DFT results

With r²SCAN, we obtain for Mn3Fe5Co8 (Pm-3m, No. 221) a magnetic moment of 2.32 μ_B/atom.

Calculations on Ca3TeO6 (R-3, No. 148) with r²SCAN yield a magnetic moment of 0.00 μ_B/atom.

Calculations on Ca4VO5 (C2/m) with r²SCAN+U yield a magnetic moment of 0.00 μ_B/atom.

Calculations on KInTe2 (I-42d) with r²SCAN+rVV10 yield a magnetic moment of 0.00 μ_B/atom.